{"formula": "monoclinic O2Zr", "sg": "P2_1/c", "case": "-4.5% uniaxial deformation along [001], cell otherwise fixed", "xc": "DFT-r2SCAN", "E_strained − E_unstrained [meV/atom]": 16.59, "applied uniaxial stress (σ > 0 for tension) [GPa]": -9.484}
{"formula": "CoCu6Pt", "sg": "P4/mmm", "case": "biaxially strained by +0.8% in the (001) plane", "xc": "PET-OMat-S (machine-learned potential)", "E_strained − E_unstrained [meV/atom]": 0.538, "mean in-plane stress (negative in compression) [GPa]": 0.845}
{"formula": "PtSiZr", "sg": "Pnma", "case": "uniaxially strained by +1.2% along [100]", "xc": "DFT-r2SCAN", "E_strained − E_unstrained [meV/atom]": 1.676, "applied uniaxial stress (σ > 0 for tension) [GPa]": 2.698}
{"formula": "BaMg2Si2O7", "sg": "C2/c", "case": "+3% biaxial strain in the (001) plane", "xc": "DFT-r2SCAN", "E_strained − E_unstrained [meV/atom]": 5.668, "mean in-plane stress (negative in compression) [GPa]": 2.038}